Computed values

optB86b-vdW on r2SCAN geometries gives Fe impurity in V$_2$N (divanadium nitride) (P$\bar{3}$1m) (chemical potentials bounded by the elemental phases or spontaneous vacancy formation, competing compounds not considered) (remark: the same calculation in r2SCAN missed its lab check) an activation energy for V-vacancy-mediated diffusion at equilibrium under V-rich conditions, referenced to the most stable site of 4.93 eV and an equilibrium activation energy for diffusion by the V vacancy mechanism, relative to its most stable site (N-rich limit) of 3.29 eV. DFT (r2SCAN) predicts that dissolved Sn in VN (P-6m2) (rich limits set by the pure elements or spontaneous vacancies, ignoring other compounds) (remark: this method missed its lab check; this route is in doubt) has an activation energy for V-vacancy-mediated diffusion at equilibrium under V-rich conditions, referenced to the most stable site of 6.55 eV, an equilibrium activation energy for diffusion by the N vacancy mechanism, relative to its most stable site (V-rich limit) of 7.53 eV, an equilibrium activation energy for diffusion by the V vacancy mechanism, relative to its most stable site (N-rich limit) of 3.84 eV and an equilibrium activation energy for diffusion by the N vacancy mechanism, relative to its most stable site (N-rich limit) of 15.66 eV.